We ran r2SCAN+rVV10 on rescaled r2SCAN geometries on a neutral missing titanium atom in Ti₃SiC₂ in P6₃/mmc (the lowest of the inequivalent Ti sites, reconstructed, with one Si atom moved from its own site to a site of Ti, removed Ti referred to the pure element) (remark: not checked against measurements) and found that its ΔEf is 5.08 eV.
Measurements on Ta (bcc, Im-3m) find a vacancy formation energy of 3.1 eV (quenched resistivity). We ran r2SCAN+rVV10 on rescaled r2SCAN geometries on a neutral single vacancy in Ta in P4₂/mnm (the lowest of the inequivalent Ta sites) (remark: not checked against measurements) and found that its ΔEf is 3.30 eV.